Computed values

Ge3SiO8 in C2/m by PBEsol → ε_s 13.2
ordered Mg0.5Zn0.5S0.25Se0.75 in P3m1, (0001) in-plane biaxial strain of +1% by PBEsol → ε_s 8.7
Cs4Br3Cl in Im-3m by PBEsol → ε_s 9.0
antifluorite Li2S in Fm-3m, (001) in-plane biaxial strain of +2% by AM05 → ε_s 8.1